{"compound": "amorphous InGaZnO4 quenched at 3 K/ps", "system": "Zn atom (bonded to 4 O at 1.89 to 2.04 Å), quenched sample no. 4, free of defects", "method": "DFT-r2SCAN", "remark": "such values missed their lab check; a learned potential made the glass", "⁶⁷Zn quadrupole coupling C_Q (eQV_zz/h) [MHz]": 19.9, "electric-field-gradient (EFG) asymmetry η": 0.63}